DFT results

## cubic Au4Sn3 (space group I-43d)
rev-vdW-DF2 results
N(E) within ~0.4 eV of E_F: 0.362 states/eV per atom

## orthorhombic Ag5Cu3 (space group Pmm2)
HISS results
N(E) within ~0.4 eV of E_F: 0.220 states/eV per atom

## β-Mn-type Mo3Al2C
r2SCAN+rVV10 results
N(E) within ~0.4 eV of E_F: 0.623 states/eV per atom

## Sr3LaPt8 (space group Cm), neutral Sr vacancy (next to 3 La, 12 Pt and 1 Sr), 36-atom cell
HSE06 hybrid DFT results
N(E) within ~0.4 eV of E_F: 0.488 states/eV per atom

## rhombohedral NbWS4 (space group R3m), neutral W-on-Nb antisite defect (W_Nb) (site 2 of 2), 36 atoms per supercell
HSEsol+SOC results
N(E) within ~0.4 eV of E_F: 0.271 states/eV per atom

## tetragonal Ti4NbAl11 (space group P4mm), Hf-for-Nb substitution (Hf_Nb), 1-in-4 replacement
r2SCAN+D3(BJ) results
N(E) within ~0.4 eV of E_F: 0.397 states/eV per atom

## tetragonal V2PtSi2 (space group P4/mbm), Hf-for-vanadium substitution (Hf_V), 1-in-12 replacement
rMS-RPBEl results
N(E) within ~0.4 eV of E_F: 0.668 states/eV per atom

## Ca5Ga2Al (space group Fmmm)
DFT-LDA results
N(E) within ~0.4 eV of E_F: 0.881 states/eV per atom

## tetragonal Zr12In3Ga (space group P4/mmm), neutral In-on-Zr antisite defect (In_Zr) (site 2 of 5), 32 atoms per supercell
HISS results
N(E) within ~0.4 eV of E_F: 0.682 states/eV per atom

## monoclinic TaW3S3Se5 (space group Pm)
r2SCAN+rVV10 results
N(E) within ~0.4 eV of E_F: 0.282 states/eV per atom

## tetragonal CaTiIr2Ge (space group I-4m2), neutral missing Ir atom (v_Ir), 25 atoms per supercell
HSE06 hybrid DFT results
N(E) within ~0.4 eV of E_F: 0.511 states/eV per atom

## cubic TiCu2Al (space group Fm-3m)
optPBE-vdW results
N(E) within ~0.4 eV of E_F: 0.464 states/eV per atom

## Sr2Au6Ga3 (space group R-3c), Cd substituting for Ga, 1 in 12
SCAN+rVV10 results
N(E) within ~0.4 eV of E_F: 0.324 states/eV per atom

## cubic V6SnGe (space group Pm-3)
HSE06 hybrid DFT results
N(E) within ~0.4 eV of E_F: 0.892 states/eV per atom

## orthorhombic La5Si2Sb (space group Fmmm), neutral Sb-on-Si antisite defect (Sb_Si) (site 2 of 2), 32 atoms per supercell
HSE06 hybrid DFT results
remark: doubtful: the cells may differ in a second way, such as a distortion that only some of them made, so their differences needn't come from the stated change
N(E) within ~0.4 eV of E_F: 0.972 states/eV per atom

## orthorhombic La4AsTe3 (space group Cmmm), Cl-for-Te substitution (Cl_Te) (site 2 of 2), 1-in-12 replacement
r2SCAN meta-GGA results
N(E) within ~0.4 eV of E_F: 0.542 states/eV per atom

## rhombohedral Sc2BiSe (space group R-3m), In-for-Sc substitution (In_Sc), 1-in-14 replacement
HSEsol results
N(E) within ~0.4 eV of E_F: 0.364 states/eV per atom

## orthorhombic Mg8Pd2Sn3 (space group Cmmm)
DFT-LDA results
N(E) within ~0.4 eV of E_F: 0.313 states/eV per atom

## monoclinic AgRhF5 (space group C2/c), neutral missing F atom (v_F) (site 3 of 3), 28 atoms per supercell
r2SCAN meta-GGA results
N(E) within ~0.4 eV of E_F: 0.424 states/eV per atom
spin polarization near the Fermi level: -58.76 %
total spin magnetic moment of the cell: 3 μ_B
largest local magnetic moment (spin contribution): 0.400 μ_B

## triclinic W4MoGe5Si5 (space group P1), Bi-for-Ge substitution (Bi_Ge) (next to 2 Ge, 3 Si and 5 W), 1-in-10 replacement
HSE06 hybrid DFT results
N(E) within ~0.4 eV of E_F: 0.134 states/eV per atom

## HfTiF6 (space group Fm-3m), Lu substituting for Hf, 1 in 4
TM results
N(E) within ~0.4 eV of E_F: 0.379 states/eV per atom
spin polarization near the Fermi level: 98.89 %
total spin magnetic moment of the cell: 6.999 μ_B
largest local magnetic moment (spin contribution): 1.548 μ_B

## trigonal SrCuTeO6 (space group P312), neutral H interstitial defect (H_i), 27 atoms per supercell
r2SCAN+D3(BJ)-ATM results
N(E) within ~0.4 eV of E_F: 0.154 states/eV per atom
spin polarization near the Fermi level: 66.50 %
total spin magnetic moment of the cell: 4 μ_B
largest local magnetic moment (spin contribution): 1.009 μ_B

## cubic YRuGa3 (space group Pm-3m), Pb-for-Ga substitution (Pb_Ga) (14-fold site), 1-in-18 replacement
r2SCAN+rVV10 results
N(E) within ~0.4 eV of E_F: 0.368 states/eV per atom

## tetragonal Fe4CoPd2Ni (space group P4/mmm), neutral N interstitial defect (N_i), 32 atoms per supercell
r2SCAN+rVV10 results
N(E) within ~0.4 eV of E_F: 0.643 states/eV per atom
spin polarization near the Fermi level: -61.31 %
total spin magnetic moment of the cell: 61.11 μ_B
largest local magnetic moment (spin contribution): 3.183 μ_B

## β-molybdenum digermanide (space group I4/mmm), Sb-for-Ge substitution (Sb_Ge), 1-in-18 replacement
r2SCAN+D3(BJ) results
N(E) within ~0.4 eV of E_F: 0.212 states/eV per atom

## monoclinic TiSTe (space group P2/m), I-for-Te substitution (I_Te), 1-in-8 replacement
rVV10 results
N(E) within ~0.4 eV of E_F: 0.506 states/eV per atom

## 1T-tantalum disulphide, Zr-for-Ta substitution (Zr_Ta), 11.1% Zr-doped
r2SCAN+D3(BJ)-ATM results
N(E) within ~0.4 eV of E_F: 0.441 states/eV per atom

## tetragonal TiRhPdGa (space group I-4m2), neutral Ti-on-Ga antisite defect (Ti_Ga), 32 atoms per supercell
AM05 results
remark: doubtful: the average over energy may be far from the value at the Fermi level itself, and can even change the other way
N(E) within ~0.4 eV of E_F: 0.598 states/eV per atom

## SrCu (space group C2/m)
DFT (PBEsol) results
N(E) within ~0.4 eV of E_F: 0.606 states/eV per atom

## In4AsSb3 (space group P-1)
HSE06 hybrid DFT results
N(E) within ~0.4 eV of E_F: 0.469 states/eV per atom

## orthorhombic Co6ZnCd2Si3 (space group Cmmm)
HSE12 results
N(E) within ~0.4 eV of E_F: 0.267 states/eV per atom
Co2ZnSi–Co2CdSi mixing energy (P4/mmm endmembers as reference): 17.61 meV per atom

## tetragonal LaCoAl6 (space group P4/mmm), Ge-for-Al substitution (Ge_Al) (5-fold site), 1-in-24 replacement
SCAN+rVV10 results
N(E) within ~0.4 eV of E_F: 0.346 states/eV per atom